formula & case & functional & remark & segregation energy from the ninth atomic layer to the top atomic layer, with that site's Cl released to the gas as ½ Cl2, negative if favourable [eV] \\
\hline
(2×1) phase of Cl-covered Ge(001) & neutral Te atom on Ge's site, surface cell area 1.28 nm² & rev-vdW-DF2//r²SCAN+rVV10 & r2SCAN+rVV10 missed its lab check & -0.24 \\